DFT results

formula & system & theory & remark & formation energy at the electrode's Fermi level (against O2 molecules) [eV] & scavenging energy to move this site's O into the electrode (negative if favourable) (on an inner site of the electrode's N, which is pushed towards the interface or into it) [eV] & scavenging energy to move this site's O into the electrode (negative if favourable) (in a vacancy of N that the electrode already has) [eV] & energy to move this site's O to the nearer interface (negative if favourable) [eV] \\
\hline
an O vacancy in a stack of monoclinic HfO2(010) between TiN(001) electrodes with 7.5 more O per nm² & 9.7 Å from the electrode's outer plane at interface 2, in the monoclinic HfO2, at a site bonded to 4 Hf, 9.4×10¹³ per cm² & r2SCAN & one site in one model; not checked against measurements & 6.52 & 5.82 & 1.33 & 4.21 \\